{"formula": "orthorhombic Li2AsHS4", "sg": "Pmn21, #31", "xc": "r²SCAN", "energy separation ΔE to the next valence band [eV]": 0.20}
{"formula": "rhombohedral PbCd3(CO3)4", "sg": "R32, #155", "xc": "r²SCAN", "energy separation ΔE to the next valence band [eV]": 0.33}
{"formula": "trigonal Rb3TlZn2F8", "sg": "P-3m1, #164", "xc": "r²SCAN", "energy separation ΔE to the next valence band [eV]": 1.36}
{"formula": "cubic Cs3Re3S4I4", "sg": "Fm-3m, #225", "xc": "r2SCAN+rVV10", "energy separation ΔE to the next valence band [eV]": 0.00}
{"formula": "orthorhombic RbHg2I", "sg": "Cmcm, #63", "xc": "r2SCAN+rVV10", "energy separation ΔE to the next valence band [eV]": 0.00}
{"formula": "tetragonal NaMgAlH6", "sg": "P42nm, #102", "xc": "r²SCAN", "energy separation ΔE to the next valence band [eV]": 0.00}
{"formula": "orthorhombic FrKAu2", "sg": "Amm2, #38", "xc": "r²SCAN", "energy separation ΔE to the next valence band [eV]": 2.44}
{"formula": "hexagonal FrSnSb", "sg": "P63mc, #186", "xc": "r2SCAN+rVV10", "energy separation ΔE to the next valence band [eV]": 0.81}
{"formula": "monoclinic Sr3WO6", "sg": "Cc, #9", "xc": "r²SCAN", "energy separation ΔE to the next valence band [eV]": 0.00}
{"formula": "tetragonal PmSmO2Cl2", "sg": "P4mm, #99", "xc": "r²SCAN", "energy separation ΔE to the next valence band [eV]": 0.00}
{"formula": "Li3LaSe3", "sg": "R-3", "xc": "r²SCAN", "energy separation ΔE to the next valence band [eV]": 0.00}
{"formula": "cubic PmRhTe", "sg": "F-43m, #216", "xc": "r²SCAN", "energy separation ΔE to the next valence band [eV]": 0.00}
{"formula": "monoclinic BaSrGeSe4", "sg": "P21/m, #11", "xc": "r2SCAN+rVV10", "energy separation ΔE to the next valence band [eV]": 0.14}
{"formula": "orthorhombic ScNbPd2Sn2", "sg": "Pmn21, #31", "xc": "r²SCAN", "energy separation ΔE to the next valence band [eV]": 0.00}
{"formula": "Sr2Re6S11", "sg": "R-3c", "xc": "r²SCAN", "energy separation ΔE to the next valence band [eV]": 0.00}
{"formula": "monoclinic BaAg2SiTe2S2", "sg": "C2, #5", "xc": "r2SCAN+rVV10", "energy separation ΔE to the next valence band [eV]": 1.36}
{"formula": "Cs2LiCuH4", "sg": "Fddd", "xc": "r²SCAN", "energy separation ΔE to the next valence band [eV]": 0.00}
{"formula": "orthorhombic AgPtScO4", "sg": "Imma, #74", "xc": "r²SCAN", "energy separation ΔE to the next valence band [eV]": 0.01}
{"formula": "monoclinic Cu2CdGeTe2S2", "sg": "C2, #5", "xc": "r²SCAN", "energy separation ΔE to the next valence band [eV]": 0.04}
{"formula": "rhombohedral InSiPo", "sg": "R-3m, #166", "xc": "r2SCAN+rVV10", "energy separation ΔE to the next valence band [eV]": 0.02}
{"formula": "Cs5SbO4F2", "sg": "Amm2", "xc": "r2SCAN+rVV10", "energy separation ΔE to the next valence band [eV]": 0.03}
{"formula": "triclinic Ca3Ga3N5", "sg": "P-1, #2", "xc": "r²SCAN", "energy separation ΔE to the next valence band [eV]": 0.15}
{"formula": "monoclinic BaYAlS4", "sg": "P21/m, #11", "xc": "r2SCAN+rVV10", "energy separation ΔE to the next valence band [eV]": 0.29}
{"formula": "orthorhombic KLiZrO3", "sg": "Cmcm, #63", "xc": "r²SCAN", "energy separation ΔE to the next valence band [eV]": 0.00}